## ordered Mg₀.₅Zn₀.₅Ge₀.₅Si₀.₅P₂ [I4̄]
PBEsol+U results
mean electron effective mass: 0.43 electron masses

## cesium lithium telluride (CsLiTe) [P6̄m2]
TASK results
mean electron effective mass: 0.39 electron masses

## ordered Ba₁.₅Sr₀.₅H₃Br [Cm]
optPBE-vdW results
remark: doubtful
mean electron effective mass: 0.57 electron masses

## CuMn2InTe4 [I-42m]
DFT (r2SCAN) results
mean electron effective mass: 0.62 electron masses

## Na₂SnTeO₆ [R3]
r2SCAN+D3(BJ) results
mean electron effective mass: 0.42 electron masses

## rubidium silver thorium oxide (Rb₂Ag₂ThO₄) [C2/m]
DFT (PBEsol) results
mean electron effective mass: 0.59 electron masses

## K3RbTl4S4 [P3m1]
DFT-LDA results
mean electron effective mass: 0.27 electron masses

## ScAsS2 [P1]
DFT (r2SCAN) results
remark: doubtful
mean electron effective mass: 0.84 electron masses

## cesium barium antimonide (CsBaSb) [P4/nmm]
TASK results
mean electron effective mass: 1.02 electron masses

## CaAgSeI [R3̄m]
rVV10 results
mean electron effective mass: 0.27 electron masses

## ordered GaP₀.₂As₀.₈ [I4̄]
DFT (PBEsol) results
mean electron effective mass: 0.04 electron masses

## K₂TiTeO₆ [Fm3̄m]
DFT-LDA results
mean electron effective mass: 0.45 electron masses

## calcium tin selenide (CaSn₂Se₃) [Immm]
DFT (r2SCAN) results
mean electron effective mass: 0.18 electron masses

## SrMgCdAs₂O₈ [R3]
AK13 results
mean electron effective mass: 0.50 electron masses

## ordered Al₁.₅Ga₀.₅S₂Te [Cm]
DFT (r2SCAN) results
mean electron effective mass: 0.40 electron masses

## strontium iridium hydride (Sr₂IrH₅) [I4mm]
DFT (PBEsol) results
mean electron effective mass: 0.59 electron masses

## ordered Cd₀.₂₅Hg₀.₇₅F₂ [Pm]
DFT (r2SCAN) results
mean electron effective mass: 0.29 electron masses

## KRb₃SeSO₆ [P3m1]
r2SCAN+D3(BJ) results
mean electron effective mass: 2.15 electron masses

## Cs2AgCl [P4/mmm]
DFT (r2SCAN) results
mean electron effective mass: 0.39 electron masses

## scandium lithium selenide (ScLiSe₂) [R3m]
optB88-vdW results
mean electron effective mass: 0.88 electron masses

## ordered Mg₀.₂Cd₀.₈S₀.₄Se₀.₆ [R3m]
r2SCAN+D4 results
mean electron effective mass: 0.14 electron masses

## ZrSn₂SSe₅ [P3m1]
r2SCAN+rVV10 results
mean electron effective mass: 0.45 electron masses

## barium yttrium oxide (BaY₂O₄) [Fd3̄m]
LDA (VWN) results
mean electron effective mass: 0.44 electron masses

## potassium rhodium selenide (KRhSe₂) [R3̄m]
vdW-DF3-opt2 results
mean electron effective mass: 0.29 electron masses

## ordered ZnGe₀.₅Si₀.₅As₂ [I4̄]
optB88-vdW results
remark: doubtful: the gap is so narrow that the bands may be inverted
mean electron effective mass: 0.02 electron masses

## In3BP3Sb [Amm2]
AK13 results
mean electron effective mass: 0.11 electron masses

## YCd₂SbO₆ [R3]
MGGAC results
mean electron effective mass: 0.31 electron masses

## magnesium copper indium selenide (Mg₂CuInSe₄) [Cm]
DFT (r2SCAN) results
remark: doubtful: the gap is so narrow that the bands may be inverted
mean electron effective mass: 0.10 electron masses

## copper scandium aluminum chloride (Cu₂ScAlCl₈) [C2]
DFT (PBEsol) results
remark: doubtful: it relaxed to a cell whose proportions differ from the given one's by over 8%
mean electron effective mass: 5.15 electron masses

## Mg₂Zn₂SnPbO₈ [C2/m]
DFT (PBEsol) results
mean electron effective mass: 0.23 electron masses

## MgCdSi2P4 [I-4]
HSEsol results
mean electron effective mass: 0.36 electron masses

## HgCd3S2Se2 [Pmm2]
BLYP results
remark: doubtful: the gap is so narrow that the bands may be inverted
mean electron effective mass: 0.03 electron masses